With HSE06 hybrid DFT, we obtain for hole transport in tetragonal Bi₂ErIO₄ (No. 123) a thermopower at 600 K for a doping level of 1e+18 cm⁻³ of 667 μV/K, a thermopower at 600 K for a doping level of 1e+19 cm⁻³ of 469 μV/K, a thermopower at 600 K for a doping level of 1e+20 cm⁻³ of 272 μV/K and a thermopower at 600 K for a doping level of 1e+21 cm⁻³ of 100 μV/K.
With r²SCAN+rVV10, we obtain for Mg4TeSe2S (P-4m2) (at 300 K) a lattice contribution to the thermal conductivity along a within one grain of size 100 nm of 6.6 W/(m K), a b-axis κ_ph within one 100 nm crystallite of 6.6 W/(m K) and a lattice thermal conductivity κ_L of an individual 100 nm crystallite along the c axis of 2.6 W/(m K).
With r2SCAN meta-GGA, we obtain for low-temperature monoclinic BaBiO₃ (No. 14) (at 300 K) a phonon frequency below which 50% of the heat is carried of 90 cm-1 and a phonon frequency below which 90% of the heat is carried of 395 cm-1.
Calculations on holes in Ba2CaSi4B2O14 (I-42m) with HSE06+SOC (remark: The holes are so heavy that they may hop rather than move in bands, which the calculation assumes) yield a (PF/τ)_max (300 K) of 1.4 ×10¹⁰ W/(m K² s), a (PF/τ)_max (600 K) of 3.0 ×10¹⁰ W/(m K² s) and a (PF/τ)_max (900 K) of 3.1 ×10¹⁰ W/(m K² s).
With r²SCAN+rVV10 and r²SCAN, we obtain for tetragonal Al₂BaTe₄ (No. 97) (remark: signs depend on the cell's orientation) a piezoelectric constant d14 of -4.3 pC/N.
With r2SCAN meta-GGA, we obtain for hexagonal AlCdLa₃S₇ (No. 173) (at 600 K) a κ_L along a of 0.86 W/(m K), a LTC along the b-axis of 0.86 W/(m K) and a κ_ph ∥ c of 1.1 W/(m K).
Calculations on BaAl2Sb2O7 (R32) with r2SCAN meta-GGA (remark: without LO-TO splitting) yield a highest phonon wavenumber at q = 0 (without LO–TO splitting) of 995 cm-1.
Calculations on CaMg2SbAs (P3m1) with r²SCAN+rVV10 yield a per-axis rms displacement of Ca atoms from equilibrium at 298 K of 0.105 Å, a per-axis rms displacement of Mg atoms from equilibrium at 298 K of 0.104 Å, a per-axis rms displacement of Sb atoms from equilibrium at 298 K of 0.093 Å and a per-axis rms displacement of As atoms from equilibrium at 298 K of 0.091 Å.